Computed values

* bare W(110) versus amorphous Si3N4 with 4.3 NH2 and 4.3 NH per nm², initial uptake of SiH3(NSi2H6) after the inhibitor (dimethylamino)trimethylsilane (100 Pa; a layer with a one-molecule gap in each cell wherever it stays), precursor at 10 Pa: transition-state theory on rev-vdW-DF2//r2SCAN+rVV10 (no better than guessing on published processes) (remark: this method missed its lab check on sticking probabilities; first steps on ideal surfaces, not a film's selectivity; one patch of a glass that a learned potential made; the slab has a lower form; this approach missed its lab check on selectivity; uptake on Si3N4 may be too low; uptake on W(110) may be too high) log10 of the uptake rate on W(110) over that on Si3N4 (150 °C) 9.9, log10 of the uptake rate on W(110) over that on Si3N4 (250 °C) 9.0, log10 of the uptake rate on W(110) over that on Si3N4 (350 °C) 8.4